First-principles data

## C at the Σ9 (114)[1-10] symmetric tilt grain boundary in bcc W, interstitial, 4.69 solute atoms per nm²
r2SCAN results
shortest C-W distance: 2.19 Å
Bader charge of the C solute: -1.65 e
expansion normal to the boundary, relative to the clean one: 0.08 Å